formula  space group  system  method  Λ_median of heat-carrying phonons [nm]  median group speed of heat-conducting phonon modes [km s⁻¹]  thermal-conductivity-weighted median phonon lifetime [ps]
BaIn2P2  P6_3/mmc  calculated at 300 K  r²SCAN+rVV10  56  2.2  29